We ran DFT-HSE06 on the point defect Co_Zn in GeO3Zn ilmenite (with 12.5% cobalt) and found that its cell length a is 4.962 Å, its c is 13.90 Å, its average distance from the dopant site to its 3 nearest neighbors is 2.021 Å and its atomic volume change ΔΩ/Ω_0 is -0.038 %.

We ran DFT-r2SCAN on the point defect Hf_Ir in CoSb2-type IrN2 (1 in every 16 substituted) and found that its cell length a is 4.862 Å, its lattice parameter b is 4.920 Å, its c is 4.896 Å, its average distance from the dopant site to its 6 nearest neighbors is 2.162 Å and its atomic volume change ΔΩ/Ω_0 is 1.383 %.

We ran DFT-r2SCAN on Bi substituting for Ge (site 1 of 2) in YGe2NbO8 (space group I-4m2) (1 in 6) and found that its cell length a is 6.815 Å, its c is 6.425 Å, its average distance from the dopant site to its 4 nearest neighbors is 2.042 Å and its atomic volume change ΔΩ/Ω_0 is 4.210 %.

We ran DFT-r2SCAN on the point defect Co_Pd in PdSbTi6 (space group #200) (1 in every 4 substituted) and found that its cell length a is 5.104 Å, its average distance from the dopant site to its 12 nearest neighbors is 2.775 Å and its atomic volume change ΔΩ/Ω_0 is -0.936 %.